Simulation summary

amorphous InGaZnO$_{4}$, H atom (neighbours In at 1.82 Å (which has 4 O), In at 1.93 Å (5 O); nearest O at 2.54 and 2.61 Å) at an O vacancy holding two H (charge 0; as one H on metal and a hydroxyl; the missing O was bonded to 3 In; nearest metals In at 2.0 Å, In at 2.1 Å, In at 2.3 Å, Zn at 3.0 Å and Zn at 3.2 Å) by r2SCAN (remark: such values missed their lab check, which had only other elements; a learned potential made the glass; it may ionize in a larger cell; includes a lasting rearrangement of the glass) → quadrupole coupling C_Q of ²H 0.063 MHz, field-gradient asymmetry η 0.18